First-principles data

gaseous SF3, name: sulfur trifluoride; ωB97X-D3(BJ); Hirshfeld charge on S: 0.43 e; minimum Hirshfeld charge on a single F atom: -0.18 e; most positive Hirshfeld charge on a single F atom: -0.07 e; unpaired spin population on sulfur from Hirshfeld analysis: 0.68; lowest Hirshfeld spin population on a single F atom: 0.08; maximum Hirshfeld spin population on a single F atom: 0.12
gaseous SO2I2, name: diiododioxosulfur; ωB97X-D3(BJ); Hirshfeld charge on S: 0.42 e; Hirshfeld charge q(O) per atom: -0.27 e; Hirshfeld charge q(I) per atom: 0.06 e
gaseous SF2⁻, doublet, anion of: sulfur difluoride; ωB97X-D3(BJ); Hirshfeld charge on S: -0.22 e; Hirshfeld charge q(F) per atom: -0.39 e; unpaired spin population on sulfur from Hirshfeld analysis: 0.84; integrated spin density on each F atom (Hirshfeld partitioning): 0.08
gaseous SO2Br, name: bromodioxosulfur; ωB97X-D3(BJ); Hirshfeld charge on S: 0.48 e; Hirshfeld charge q(O) per atom: -0.23 e; Hirshfeld charge on Br: -0.01 e; unpaired spin population on sulfur from Hirshfeld analysis: 0.33; integrated spin density on each O atom (Hirshfeld partitioning): 0.17; unpaired spin population on bromine from Hirshfeld analysis: 0.32
gaseous SBr⁻, singlet, anion of: sulfur monobromide; ωB97X-D3(BJ); Hirshfeld charge on S: -0.67 e; Hirshfeld charge on Br: -0.33 e
gaseous SO⁻, doublet, anion of: sulfur monoxide; ωB97X-D3(BJ); Hirshfeld charge on S: -0.52 e; Hirshfeld charge on O: -0.48 e; unpaired spin population on sulfur from Hirshfeld analysis: 0.60; unpaired spin population on oxygen from Hirshfeld analysis: 0.40
gaseous S(O)H⁻, singlet, anion of: hydridooxosulfur; ωB97X-D3(BJ); Hirshfeld charge on S: -0.36 e; Hirshfeld charge on O: -0.60 e; Hirshfeld charge on H: -0.04 e
gaseous SOCl2, name: thionyl chloride; ωB97X-D3(BJ); Hirshfeld charge on S: 0.40 e; Hirshfeld charge on O: -0.26 e; Hirshfeld charge q(Cl) per atom: -0.07 e
gaseous SF4, name: sulfur tetrafluoride; ωB97X-D3(BJ); Hirshfeld charge on S: 0.51 e; minimum Hirshfeld charge on a single F atom: -0.19 e; most positive Hirshfeld charge on a single F atom: -0.06 e
gaseous S(OMe)2⁺, doublet, cation of: dimethoxosulfur; ωB97X-D3(BJ); Hirshfeld charge on S: 0.56 e; Hirshfeld fragment charge of each methoxido ligand: 0.22 e; unpaired spin population on sulfur from Hirshfeld analysis: 0.61; lowest single-ligand methoxide spin population (Hirshfeld analysis): 0.18; maximum spin population on one MeO ligand (Hirshfeld): 0.21
gaseous SF5, name: sulfur pentafluoride; ωB97X-D3(BJ); Hirshfeld charge on S: 0.54 e; minimum Hirshfeld charge on a single F atom: -0.12 e; most positive Hirshfeld charge on a single F atom: -0.07 e; unpaired spin population on sulfur from Hirshfeld analysis: 0.49; lowest Hirshfeld spin population on a single F atom: -0.01; maximum Hirshfeld spin population on a single F atom: 0.13
gaseous SOF2⁺, doublet, cation of: thionyl fluoride; ωB97X-D3(BJ); Hirshfeld charge on S: 0.82 e; Hirshfeld charge on O: 0.00 e; Hirshfeld charge q(F) per atom: 0.09 e; unpaired spin population on sulfur from Hirshfeld analysis: 0.40; unpaired spin population on oxygen from Hirshfeld analysis: 0.39; integrated spin density on each F atom (Hirshfeld partitioning): 0.10